First-principles data

With DFT (PBEsol), we obtain for Al3NbNi2 [#123] a lowest optical phonon at the zone centre (negative if imaginary) of 129.2 cm⁻¹. Calculations on chromium selenide bromide [#59] with rVV10 yield a lowest optical phonon at the zone centre (negative if imaginary) of 71.75 cm⁻¹.